At the r2SCAN meta-GGA level, ZnSnF4 (space group P-1) shows a shear modulus of 28.0 GPa, a Young's modulus of 66.6 GPa, a Poisson ratio of 0.19, a density of 5.28 g/cm³, a hydrostatic bulk modulus of 33.7 GPa and a universal anisotropy index of 0.71.
At the r2SCAN meta-GGA level, ThRu3C (space group Pm-3m) shows a shear modulus of 111 GPa, a Young's modulus of 288 GPa, a Poisson ratio of 0.30, a density of 12.2 g/cm³, a hydrostatic bulk modulus of 236 GPa and a universal anisotropy index of 0.08.
At the r2SCAN meta-GGA level, BaCuCrS3 (space group Cmcm) shows a site moments (Cr) of 2.92 μB.
At the r²SCAN+U level, Mn(SO4)2 (space group R3) shows a shear modulus of 37.4 GPa, a Young's modulus of 89.9 GPa, a Poisson ratio of 0.20, a density of 3.07 g/cm³, a hydrostatic bulk modulus of 50.1 GPa and a universal anisotropy index of 0.42.
According to r2SCAN meta-GGA, TiAuGaAl (space group Pmmm) has a colour CIELAB (L*) of 74, a colour CIELAB (a*) of 0.00, a colour CIELAB (b*) of 1 and a colour CIELAB (C*) of 1.
According to r²SCAN+rVV10, ZnIn2Te2S2 (space group P1) has a formation energy of -0.6 eV per atom.
At the r2SCAN meta-GGA level, BaPdGeSi2 (space group I4mm) shows a mean interband ε2 from 800 to 2500 nm of 31.
At the r²SCAN shifted to the HSE06 gap level, SrTi(PO4)2 (space group C2/c) shows an onset of direct absorption at 1 per μm of 4.59 eV, a calculated onset above band gap of 0.05 eV, an onset of direct absorption at 10 per μm of 4.91 eV, a direct absorption at 589 nm of 0.00 per μm and an efficiency of an ideal solar cell 0.5 μm thick by direct absorption of 0.0 %.